Calculated properties

amorphous Al2O3 with 7.2 OH groups/nm², Al atom (bonded to H and 2 C, and to O of the surface) of intact adsorbed AlHMe2, surface coverage 0.90 nm⁻² / r2SCAN+rVV10 (remark: one small patch, and a learned potential made the glass; the surface is metastable, as it has a lower form; a bond of the surface opens) / Al–H bond length: 1.64 Å / shortest Al–C bond: 1.97 Å / largest bond length d(Al–C): 1.98 Å / Al–O bond length to the surface: 1.88 Å / vertical offset Δz from the highest non-H atom of the pre-adsorption surface: 0.0 Å